{"formula": "La₂Ir₂GeSi", "sg": "No. 99", "xc": "vdW-DF2", "remark": "doubtful: it includes the strain energy of another functional's geometry", "heat of formation [eV/atom]": -0.7}
{"formula": "MgZn₂AsClI₂", "sg": "No. 6", "xc": "GGA-PBEsol", "heat of formation [eV/atom]": -0.8}
{"formula": "Bi₄Se₄I₃Cl", "sg": "No. 8", "xc": "PET-MAD-S 1.6+D3(BJ) (machine-learned potential)", "heat of formation [eV/atom]": -0.7}
{"formula": "NaGaSi", "sg": "No. 194", "xc": "DFT-LDA", "remark": "doubtful: it includes the strain energy of another functional's geometry", "heat of formation [eV/atom]": -0.1}
{"formula": "SrMgInAl2", "sg": "Imm2", "xc": "SevenNet-l3i5 (machine-learned potential)", "heat of formation [eV/atom]": -0.2}
{"formula": "Mg₂SeTe", "sg": "No. 166", "xc": "PET-OMAD-S (machine-learned potential)", "heat of formation [eV/atom]": -1.0}
{"formula": "Zn₈Se₅Te₃", "sg": "No. 156", "xc": "DFT-LDA", "remark": "doubtful: it includes the strain energy of another functional's geometry", "heat of formation [eV/atom]": -0.5}
{"formula": "Cu₂CdSnS₂Se₂", "sg": "No. 5", "xc": "DFT-LDA", "remark": "doubtful: it includes the strain energy of another functional's geometry", "heat of formation [eV/atom]": -0.4}